DFT results

HSE06 ΔSCF run on Al2O3-covered Si(001), Si atom (bonded to 4 Si at 2.34 to 2.41 Å; 1.7 Å into the Si from the interface) in a stack (remark: atoms' shifts narrowly missed their lab check; one small model of the interface; the frozen core made Si's shifts 12% too large in test molecules) finished: Si 2p XPS peak shift towards higher binding energy from the average position inside the elemental silicon = -0.17 eV
r2SCAN ΔSCF on HSE06 geometries run on SiO2 on the polar faces of 4H-SiC, Si atom (bonded to 3 O at 1.62 to 1.64 Å and 1 C at 1.87 Å; 3.2 Å from the defect's centre; 1.2 Å into the amorphous SiO2 from the interface at the C face (000-1) of 4H-SiC) at interstitial H (charge 0; spin moment 1 μB; 0.3 Å into the amorphous SiO2 from the interface at the C face (000-1) of 4H-SiC) in a stack (remark: atoms' shifts narrowly missed their lab check; one small model of the interface; the mean of any spin-split line; the frozen core made Si's shifts 12% too large in test molecules) finished: Si 2p core-level shift relative to the same atom in the defect-free structure = 0.03 eV
PBEsol ΔSCF on r2SCAN geometries run on c-Si, complex of substitutional Se and substitutional As, charge +1, atom: Si with 3 Si at 2.33 to 2.35 Å and 1 Se at 2.39 Å, 2.4 Å from the defect (remark: such values missed their lab check; one k-point can split like atoms by about 0.3 eV; the frozen core may make Si's shifts 10 to 20% too large; less sure, as charge may have moved towards the hole) finished: Si 2p core-level binding energy shift from the defect-free crystal = 0.92 eV
HSE06 ΔSCF run on SiO2 on Si(110), Si atom (bonded to 1 H at 1.70 Å and 4 Si at 2.33 to 2.54 Å; bonded to the added H; 6.8 Å into the Si from the interface) at interstitial H (charge -1; 8.2 Å into the Si from the interface) in a stack (remark: atoms' shifts narrowly missed their lab check; one small model of the interface; the frozen core made Si's shifts 12% too large in test molecules) finished: Si 2p binding energy shift with respect to the average in the interior of defect-free silicon = -0.46 eV